Formula; Functional; Remark; Cahill-Pohl minimum thermal conductivity at 300 K [W/(m K)]; Cahill minimum lattice thermal conductivity κ_min at high temperature [W/(m K)]; Longitudinal acoustic (LA) sound velocity v_LA [km s⁻¹]; Transverse sound velocity v_t [km s⁻¹]
amorphous Ti50Zr32La18 oxide; r²SCAN+rVV10; a learned potential made the glass; 1.0; 1.2; 5.77; 2.98
amorphous Si26Ge24Te26Se24; r²SCAN+rVV10; "a learned potential made the glass; its conductivities tend to be high"; 0.34; 0.34; 2.80; 1.58
amorphous Ge–Sb–S (8 at.% Ge, 56 at.% Sb and 36 at.% S); r²SCAN+rVV10; "a learned potential made the glass; its conductivities tend to be high"; 0.33; 0.34; 2.67; 1.51
amorphous Sb–Te–Se (23 at.% Sb, 39 at.% Te and 38 at.% Se); r²SCAN+rVV10; "a learned potential made the glass; its conductivities tend to be high"; 0.24; 0.24; 2.16; 1.12
amorphous Si29Ge23S24Se24; r²SCAN+rVV10; "a learned potential made the glass; its conductivities tend to be high"; 0.46; 0.48; 3.49; 2.03
amorphous aluminum silicon oxide (Si/(Al+Si) = 0.27); r²SCAN+rVV10; a learned potential made the glass; 1.3; 1.7; 7.40; 4.17
amorphous hafnium silicon tantalum oxide (Si/(Hf+Si+Ta) = 0.27, Ta/(Hf+Si+Ta) = 0.1); r²SCAN+rVV10; a learned potential made the glass; 0.88; 0.96; 4.52; 2.51
amorphous SiYCaON (30 at.% Si, 6.1 at.% Y, 4.5 at.% Ca, 30.9 at.% O and 28.5 at.% N); r²SCAN+rVV10; a learned potential made the glass; 1.3; 1.6; 7.20; 4.03
amorphous Ge–As–Se (25 at.% Ge, 10 at.% As and 65 at.% Se); r²SCAN+rVV10; "a learned potential made the glass; its conductivities tend to be high"; 0.24; 0.25; 2.08; 1.14
amorphous tantalum aluminum oxide (Al/(Ta+Al) = 0.28); r²SCAN+rVV10; a learned potential made the glass; 0.80; 0.86; 4.23; 2.34
amorphous lanthanum hafnium oxide (Hf/(La+Hf) = 0.08); r²SCAN+rVV10; a learned potential made the glass; 0.68; 0.73; 4.37; 2.14
amorphous Hf57Nb23Ti20 oxide; r²SCAN+rVV10; a learned potential made the glass; 0.94; 1.0; 4.90; 2.58